When the gas-phase reaction Al(dmap)(CH3)2 → Al(CH3NCH2CH(CH3)O)(CH3)2 + CH3 (dmap: 1-dimethylamino-2-propoxide) is calculated with rev-vdW-DF2//PBE0-D3(BJ) (remark: not checked against measurements), the ΔH_rxn at 298 K is 302.6 kJ/mol.

When the gas-phase reaction Hf(OEt)4 → Hf(OH)(OEt)3 + C2H4 is calculated with ωB97M-V//PBE0-D3(BJ) (remark: not checked against measurements), the heat of reaction at 298 K (ΔH, negative if exothermic) is 60.5 kJ/mol, the Gibbs free energy of reaction at 298 K and 1 bar is 16 kJ/mol, the Gibbs free energy of reaction at 500 K and 1 bar is -18 kJ/mol and the Gibbs free energy of reaction at 700 K and 1 bar is -52 kJ/mol.